Calculated properties

| formula | symmetry | case | method | average N–O bond length over 2 bonds to the defect N [Å] | net μ_spin [μB] |
|---|---|---|---|---|---|
| monoclinic ZrO2 | P21/c, #14 | N(O)-Ti(Zr) complex, charge state +4, 3-fold coordinated O site, C1 symmetry | r2SCAN | 1.362 | 1 |